Nb2MoVS8 in Pmm2 / rVV10 / ΔHf: -1.06 eV/atom
Sr5Ca in P4/mmm / vdW-DF2 (remark: doubtful: it includes the strain energy of another functional's geometry) / ΔHf: 0.01 eV/atom